{"compound": "SnCO4", "space_group": "I-4", "method": "MACE-MPA-0+D3(BJ) (machine-learned potential)", "lowest optical phonon at the zone centre (negative if imaginary) [cm⁻¹]": 151.6}
{"compound": "ordered Cd0.5Zn0.5S", "space_group": "R3m", "method": "GGA-PBEsol", "lowest optical phonon at the zone centre (negative if imaginary) [cm⁻¹]": 53.10}
{"compound": "AlGa2N3", "space_group": "P3m1", "method": "PET-OMat-S (machine-learned potential)", "lowest optical phonon at the zone centre (negative if imaginary) [cm⁻¹]": 124.4}
{"compound": "FePI", "space_group": "Pmn21", "method": "SevenNet-0 (machine-learned potential)", "lowest optical phonon at the zone centre (negative if imaginary) [cm⁻¹]": 84.14}
{"compound": "ordered Sn0.1Si0.4Ge0.5", "space_group": "I-4m2", "method": "r²SCAN", "lowest optical phonon at the zone centre (negative if imaginary) [cm⁻¹]": 58.98}
{"compound": "CuAu-ordered GaSb0.5As0.5", "space_group": "P-4m2", "method": "GGA-PBE", "lowest optical phonon at the zone centre (negative if imaginary) [cm⁻¹]": 59.96}
{"compound": "Ca2HgSb", "space_group": "Fm-3m", "method": "GGA-PBEsol", "lowest optical phonon at the zone centre (negative if imaginary) [cm⁻¹]": 71.48}
{"compound": "H2ZnO2", "system": "sheet, ε_biax = +0.5% in plane", "method": "GGA-PBEsol", "lowest optical phonon at the zone centre (negative if imaginary) [cm⁻¹]": 228.1}
{"compound": "Al3PAs2", "space_group": "Imm2", "method": "GGA-PBEsol", "lowest optical phonon at the zone centre (negative if imaginary) [cm⁻¹]": 91.88, "mean electronic relative permittivity": 9.140, "long-wavelength refractive index (mean over directions)": 3.023}
{"compound": "RhAgCd2", "space_group": "Fm-3m", "method": "LDA", "lowest optical phonon at the zone centre (negative if imaginary) [cm⁻¹]": 130.8}
{"compound": "ordered HgSe0.5Te0.5", "space_group": "R3m", "method": "GGA-PBE", "lowest optical phonon at the zone centre (negative if imaginary) [cm⁻¹]": 18.92}
{"compound": "ordered Mg0.25Zn0.75S", "space_group": "P3m1", "system": "(0001) plane strained biaxially by +0.75%", "method": "GGA-PBEsol", "lowest optical phonon at the zone centre (negative if imaginary) [cm⁻¹]": 51.26}
{"compound": "GeSi2", "space_group": "Imm2", "system": "biaxially strained by +1.6% in the (001) plane, cell otherwise fixed", "method": "GGA-PBEsol", "lowest optical phonon at the zone centre (negative if imaginary) [cm⁻¹]": 100.8}
{"compound": "MoWO5", "space_group": "I4mm", "method": "SevenNet-l3i5 (machine-learned potential)", "lowest optical phonon at the zone centre (negative if imaginary) [cm⁻¹]": -130.2}
{"compound": "PbGeSSe", "space_group": "P4/mmm", "method": "SevenNet-l3i5 (machine-learned potential)", "lowest optical phonon at the zone centre (negative if imaginary) [cm⁻¹]": -175.3}
{"compound": "In6Al2N7Sb", "space_group": "Cm", "method": "PET-OMat-S (machine-learned potential)", "lowest optical phonon at the zone centre (negative if imaginary) [cm⁻¹]": 29.69}